First-principles data

[SCAN+rVV10] Ta₈B₃P [P422, tetragonal] (remark: doubtful: it includes the strain energy of another functional's geometry): energy of mixing from Ta2B and Ta2P in the I4/mcm structure = -39.13 meV/atom